First-principles data

DFT-HSE06 gives a Si–Si defect pair (Si$_{Ge}$–Si$_{Ge}$) in Ge an E$_{b}$ for Si$_{Ge}^{×}$ + Si$_{Ge}^{×}$ → (Si$_{Ge}$–Si$_{Ge}$)$^{×}$ (isolated defects minus complex) of 0.00 eV.